Calculated properties

Compound, Symmetry, Theory, Theoretical electronic band gap [eV]
Sc3Os3Ge2B, Pnma, r2SCAN, 0.0